DFT results

bare Cu(100), reaction [C4H9S]* + HfCl4 → Cl* + [C4H9S]HfCl3 at a full inhibitor layer of butanethiol (bound by BuSH → C4H9S* + ½ H2; 5.9 per nm²), less one molecule per cell,, 1.01 nm² cell by r2SCAN+rVV10 (remark: not checked against measurements; the reference layer relaxed to a lower form) => final-state energy with products adsorbed, relative to reactants at infinite separation -0.22 eV, reaction energy between isolated reactants and isolated products 0.72 eV
hydroxylated monoclinic HfO2(-111), with 2.3 terminal OH and 2.3 bridging OH per nm², reaction O-H* + MoO2Cl2 → O-MoO2Cl* + HCl at a full inhibitor layer of (dimethylamino)trimethylsilane (bound by SiMe3(NMe2) + H* → SiC3H9* + C2H7N; 3.1 per nm²), less one molecule per cell,, 1.31 nm² cell by HSE06-D3(BJ)//r2SCAN+rVV10 (remark: not checked against measurements; the reference layer relaxed to a lower form) => final-state energy with products adsorbed, relative to reactants at infinite separation -1.23 eV, reaction energy between isolated reactants and isolated products -0.96 eV
Mo(110) (clean surface), reaction C2H5S* → C2H5* + S* at a full inhibitor layer of diethyl disulfide (bound by Et2S2 → 2 C2H5S*; 2.6 per nm²), in-plane cell area 1.54 nm² by rev-vdW-DF2//r2SCAN+rVV10 (remark: r2SCAN+rVV10 missed its lab check on layers' densities and losses; the products may lie far above their lowest places) => reaction energy excluding product desorption -0.61 eV
α-cristobalite SiO2(101) surface with a single-silanol density of 4.9 nm⁻², reaction O-H* + HfCp(NMe2)3 → O-Hf(C5H5)(NMe2)2* + HNMe2 (HfCp(NMe2)3 = (cyclopentadienyl)tris(dimethylamido)hafnium), in-plane cell area 1.63 nm² by r2SCAN+rVV10 (remark: not checked against measurements) => final-state energy with products adsorbed, relative to reactants at infinite separation -2.26 eV, reaction energy between isolated reactants and isolated products -1.55 eV, byproduct desorption energy, E_des 0.71 eV
NH/TiN(111) (1 ML, adsorbed at the next-layer N sites), reaction N-H* + RuCp2 → N-Ru(C5H5)* + CpH (RuCp2 = bis(cyclopentadienyl)ruthenium), in-plane cell area 0.93 nm² by optB88-vdW//r2SCAN+rVV10 (remark: not checked against measurements) => reaction energy between isolated reactants and isolated products 0.68 eV
W(110) (clean surface), reaction C2H6Si* → CH3* + CH3Si* at a full inhibitor layer of dichlorodimethylsilane (bound by SiMe2Cl2 → SiC2H6* + 2 Cl*; 2.0 per nm²), in-plane cell area 1.48 nm² by r2SCAN+rVV10 (remark: this method missed its lab check on layers' densities and losses; other bonds change too; the products may lie far above their lowest places) => reaction energy excluding product desorption -0.12 eV
Ru(0001)-(2×2)-O (0.25 ML, hcp sites), reaction Ru(tmm)(CO)3 → Ru(tmm)(CO)2* + CO* (Ru(tmm)(CO)3 = tricarbonyl(trimethylenemethane)ruthenium) at a full inhibitor layer of aniline (bound by aniline → C6H6N* + ½ H2; 4.0 per nm²), less one molecule per cell,, in-plane cell area 1.76 nm² by r2SCAN+rVV10 (remark: not checked against measurements) => final-state energy with products adsorbed, relative to reactants at infinite separation -1.20 eV
Si0.5Ge0.5(100) with OH on each dimer's Si and H on its Ge, on alternate sides of the row, reaction Ge-H* + MoO2Cl2 → Ge-MoO2Cl* + HCl, in-plane cell area 1.22 nm² by r2SCAN+rVV10 (remark: not checked against measurements; one random arrangement of the alloy) => ΔE_rxn (separated reactants → separated products, surface annealed) 0.02 eV